Simulation summary

Formula; Space group; Case; Theory; Remark; Result
ZnMg5O6; C2/m, No. 12; hole trapped by its own lattice distortion; r2SCAN meta-GGA; -; "self-trapping energy 0.55 eV; level energy relative to the VBM (E − E_VBM) 1.57 eV; lattice distortion energy 1.02 eV; activation energy for hopping 0.28 eV"
Sn2Ca5As6; Pbam, No. 55; hole trapped by its own lattice distortion; r2SCAN+rVV10; no self-trapped carrier was found; self-trapping energy 0.00 eV
MgTa2O6; Pbcn; self-trapped electron; r2SCAN meta-GGA; -; "self-trapping energy 0.62 eV; level depth from the CBM (E_CBM − E) 1.66 eV; lattice distortion energy 1.04 eV; activation energy for hopping 0.17 eV"
C3H4BN2Cl3; P-1, No. 2; small electron polaron; r2SCAN+rVV10; -; "self-trapping energy 0.63 eV; level depth from the CBM (E_CBM − E) 1.85 eV; lattice distortion energy 1.22 eV; activation energy for hopping 0.37 eV"
ZnBeGe2As4; I-42m, No. 121; hole trapped by its own lattice distortion; r2SCAN meta-GGA; no self-trapped carrier was found; self-trapping energy 0.00 eV
3R-WSe2; -; small electron polaron; r2SCAN+rVV10; no self-trapped carrier was found; self-trapping energy 0.00 eV
Cd7MgO8; P3m1, No. 156; hole trapped by its own lattice distortion; r2SCAN meta-GGA; no self-trapped carrier was found; self-trapping energy 0.00 eV
LaZn3As3; Pnma; self-trapped hole; r2SCAN meta-GGA; no self-trapped carrier was found; self-trapping energy 0.00 eV
Cd2Na14O9; P-3, No. 147; small electron polaron; r2SCAN meta-GGA; no self-trapped carrier was found; self-trapping energy 0.00 eV
InCdPS; R3m, No. 160; small electron polaron; r2SCAN+rVV10; no self-trapped carrier was found; self-trapping energy 0.00 eV
LaSb3O9; Cmcm, No. 63; hole trapped by its own lattice distortion; r2SCAN meta-GGA; -; "self-trapping energy 0.43 eV; level energy relative to the VBM (E − E_VBM) 1.56 eV; lattice distortion energy 1.13 eV; activation energy for hopping 0.18 eV"
VGaO4; C2/m, No. 12; small electron polaron; r2SCAN meta-GGA; -; "self-trapping energy 0.50 eV; level depth from the CBM (E_CBM − E) 1.23 eV; lattice distortion energy 0.73 eV; activation energy for hopping 0.17 eV"